DFT-PBEsol run on monoclinic BiGaAg₂GeO₆ in C2 finished: mean atomic volume = 14.6 Å^3/atom